Computed values

We ran MVS on rhombohedral AgRbF$_{2}$ [No. 166] and found that its hole mass (harmonic mean over directions) is 4.448 m_e.